{"compound": "Rh₈₀Al₂₀ in the amorphous state", "system": "from a melt-quench simulation", "method": "r²SCAN on PBEsol geometries", "remark": "one sample is partly crystalline; a learned potential made the glass", "DOS at EF [states/(eV atom)]": 1.1}
{"compound": "Al–N(CH₃)₃ bond cleavage, Al(N(CH₃)₃)* → Al* + N(CH₃)₃*, on Al/Ir-terminated IrAl (110)", "method": "r²SCAN+rVV10//rev-vdW-DF2", "remark": "this method puts whole depositions too far uphill", "ΔEr (each adsorbed species calculated separately) [eV]": 0.67}
{"compound": "SiMe4 adsorbed on a free monolayer of h-BN", "system": "coverage 0.74 per nm², intact", "method": "RPBE-D3//r²SCAN+rVV10", "remark": "not checked against measurements", "binding energy to the surface (negative if bound) [eV]": -0.35}
{"compound": "near-interface V_O in a SiO₂/Si₃N₄ stack", "system": "4.1 Å deep in the a-SiO₂ layer measured from interface 2, bonded to 2 Si", "method": "r²SCAN", "remark": "one site in one model; includes a wider rearrangement of the stack; not converged with the cell's size; the same calculation in HSE06 missed its lab check", "(-1/-2) charge transition level above the a-Si₃N₄ VBM [eV]": 2.75}
{"compound": "molybdenum (Mo)", "space_group": "Im3̄m", "system": "71° mixed dislocation with Burgers vector 1/2⟨111⟩, b ∥ ⟨111⟩ with b = 1/2⟨111⟩, ξ ∥ ⟨111⟩, (110) glide plane, periodic array of dipoles with cores spaced 22 Å", "method": "GGA-PBEsol", "remark": "not checked against measurements", "dislocation core energy per unit length (core radius rc = b) [eV/Å]": 0.502, "E_core + Eel per unit length of dislocation [eV/Å]": 1.577, "Kb²/4π [eV/Å]": 0.628, "volume change per unit length of dislocation [Å³/Å]": 2.9}
{"compound": "7-cation-layer CeO₂(100) slab (fluorite, Fm-3m) in vacuum", "system": "without adsorbed species", "method": "PBEsol on r²SCAN+rVV10 geometries", "remark": "not checked against measurements", "surface formation energy (mean of both faces) [J m-2]": 1.64, "energy relative to the bulk cubic (fluorite, Fm-3m) phase [meV per cation]": 431.2, "absolute difference in E_vac between the top and bottom surfaces [eV]": 0.00}
{"compound": "amorphous oxide with a metal composition of In:Ga:Zn = 5:1:6", "system": "O atom (bonded to 2 In and 1 Ga; 2.59 Å from the defect) at interstitial H (charge -1; as H on metal; nearest metals Ga at 1.6 Å, Ga at 2.4 Å, Zn at 2.4 Å, Zn at 2.9 Å and In at 3.2 Å)", "method": "LAK on r²SCAN geometries", "remark": "such values missed their lab check; a learned potential made the glass; usually not the lowest form at this charge", "¹⁷O quadrupole coupling constant (C_Q) [MHz]": 4.77}
{"compound": "bare Ru(0001) versus methylated amorphous SiO2 (a model of SiOCH), with 2.8 Si-CH3 and 1.4 OH per nm²", "system": "initial uptake of tricarbonyl(2,3-dimethylbutadiene)ruthenium after the inhibitor trimethoxy(propyl)silane (100 Pa; a full layer wherever it stays), precursor at 10 Pa", "method": "transition-state theory on rev-vdW-DF2//r²SCAN+rVV10 (no better than guessing on published processes)", "remark": "this method missed its lab check on sticking probabilities; first steps on ideal surfaces, not a film's selectivity; one patch of a glass that a learned potential made; the slab may have a lower form; this approach missed its lab check on selectivity; uptake on Ru(0001) may be too high; uptake on SiOCH may be too low", "log10 of the ratio of the uptake rate on Ru(0001) to that on SiOCH at 150 °C": -6.3}